Co₂NiPtB₄ in No. 8 / HSEsol+SOC (remark: doubtful: the cell and its end members may not have kept one structure) / CoNiB₂–CoPtB₂ mixing energy (C2/m endmembers as reference): 11.43 meV per atom